Computed values

Within r2SCAN, Hf$_3$Nb$_2$Ge$_3$ [P6$_3$/mcm, No. 193] is found to have a volume-normalised absorption cross-section of a small spherical particle in water over 400–700 nm of 13 μm²/μm³ and a volume-normalised absorption cross-section of a small spherical particle in water over 700–1350 nm of 4.4 μm²/μm³.